{"formula": "SrP2PtO6", "sg": "R-3, #148", "case": "with the lattice vectors of SrB2PtO6", "xc": "HSE06+BSE", "binding energy of the lowest direct exciton [eV]": 0.748, "energy of the lowest bright exciton [eV]": 2.175}
{"formula": "Ca2TeSe2", "sg": "I4/mmm, #139", "xc": "PBE0", "theoretical smallest direct gap [eV]": 2.378, "median energy of the optical transitions [eV]": 5.282}
{"formula": "AlPt6Zr", "sg": "P4/mmm, #123", "xc": "DFT-LDA", "density of states within about 0.2 eV of the Fermi level [states/eV per atom]": 0.513}
{"formula": "Bi3AuO6", "sg": "P2/m, #10", "xc": "r²SCAN", "volume [Å³/atom]": 15}